DFT (r2SCAN) predicts that LiYbO2 (I41/amd) (remark: the magnetic order is undecided) has a total magnetic moment per atom of 0.25 μ_B/atom. r²SCAN+rVV10 gives FeCoPt2 (R-3m) a V/N of 13.5 Å³/atom. DFT (r2SCAN) gives trigonal KGeIO6 (P312) (remark: the crystal is unstable) an O2 release energy of -0.06 eV per molecule. DFT (r2SCAN) gives tetragonal ScMnGa5 (P4/mmm) a maximum on-site magnetic moment of 2.89 μ_B, a spontaneous magnetization of 0.00 T, an abs((N_↑ − N_↓)/(N_↑ + N_↓)) at E_F of 0.0 % and an energy of the lowest non-ferromagnetic order relative to the ferromagnetic state of -35.9 meV per magnetic atom. DFT (PBEsol) gives type-a KCuF3 a bandwidth of the frontier d states of 2.57 eV, a largest hopping integral in the frontier d bands of 0.383 eV, a dimensionality of the network of ions linked by large transfer integrals of 3 and an energy spread of the frontier d-orbital levels of 1.11 eV. Experimentally, CsNiF3 (phase not stated) has a saturation moment per atom of 0.12 μB (4.2 K, not the form ordering near 2.7 K). r²SCAN+U+rVV10 gives hexagonal CsNiF3 (remark: the magnetic order is undecided) a total magnetic moment per atom of 0.40 μ_B/atom. DFT (r2SCAN) gives monoclinic CsTcH8 (C2/m) a theoretical energy gap of 2.56 eV. hybrid DFT (HSE06) gives monoclinic Th2AsON (P2/m) a V/N of 19.7 Å³/atom. optB86b-vdW predicts that rhombohedral PaTi2 (R-3m) has a calculated density of 9.10 g cm⁻³, an E_hull (compound itself excluded from the hull) of 167 meV per atom and a density of states at the Fermi level of 1.50 per eV per atom. r²SCAN+rVV10 gives tetragonal LiMg2InTe4 (I-42m) a calculated density of 4.27 g cm⁻³ and a cohesive energy (E_coh) of 3.12 eV per atom. r²SCAN+rVV10 predicts that Cu3Mn2O4F2 (C2/m) has a maximum on-site magnetic moment of 3.77 μ_B, a spontaneous magnetization of 0.65 T, an abs((N_↑ − N_↓)/(N_↑ + N_↓)) at E_F of 100 % and an energy of the lowest non-ferromagnetic order relative to the ferromagnetic state of 82 meV per magnetic atom. r²SCAN+U predicts that TiRuO4 (P21/c) has a total magnetic moment per atom of 0.00 μ_B/atom.